Calculated properties

HSE06 run on NiAg₇Al₈ (Pm3̄m) (remark: doubtful: the cell and its end members may not have kept one structure) finished: enthalpy of mixing ΔH_mix from the Pm3̄m end members NiAl and AgAl = 8.154 meV per atom
r2SCAN run on La3IrSn3Ge2 (P-62m) finished: a-axis length = 7.729 angstrom, c = 4.378 angstrom, theoretical density = 8.139 g cm⁻³, mean nearest-neighbour distance = 2.980 angstrom, closest atom–atom distance = 2.842 angstrom
HSE06 run on Mg₂Pb₂SnS₅ (112̄0) surface (R3m), slab thickness = 5.9 Å finished: electron affinity (EA) = 3.6 eV
r2SCAN run on MnFe₂Ni₃ (1 0 1) surface (P4/mmm), slab thickness = 9.5 Å finished: electron work function = 4.3 eV
BLYP run on rubidium hexaiodopalladate (1 1 1) surface (Fm3̄m), slab thickness = 19.1 Å finished: electron affinity (EA) = 5.2 eV
HISS run on arsenopyrite-type FeAsSe (0 1 0) surface, slab thickness = 8.7 Å finished: ionization potential (IP) = 4.8 eV
r2SCAN run on ferrous pyrophosphate (0 1 0) surface (P2₁/c), slab thickness = 14.7 Å finished: specific surface energy = 0.7 J/m2
PBEsol run on double perovskite MgNd₂TiO₆ (0 1 0) surface, slab thickness = 8.4 Å finished: specific surface energy = 1.1 J/m2